Calculated properties

At the optB88-vdW//rev-vdW-DF2 level, the reaction Ir(C2H4)2(Cp)* → Ir(C2H4)2* + (Cp)* on Ir(211) precovered with 7.7 O per nm² (surface cell area 1.82 nm²) (remark: the same calculation in rev-vdW-DF2 missed its lab check on clean surfaces' barriers; the barrier may be too high, as the path starts above the reactants' lowest state; a lower path may have been missed; any barrier to entering the layer is left out; DFT didn't follow the whole path) shows an energy of the transition state relative to the gas-phase reactant of -0.90 eV.
At the r2SCAN+rVV10//rev-vdW-DF2 level, CH3CH(CH3)OH(ads) → CH3CH(CH3)O(ads) + H(ads) on Ru(0001) with 1.3 nm⁻² of preadsorbed 2,4-dimethylpentadienyl (1.59 nm² cell, dmpd: 2,4-dimethylpentadienyl) (remark: the same calculation in rev-vdW-DF2 missed its lab check on clean surfaces' barriers; any barrier to entering the layer is left out) shows an energy of the transition state relative to the gas-phase reactant of -0.33 eV.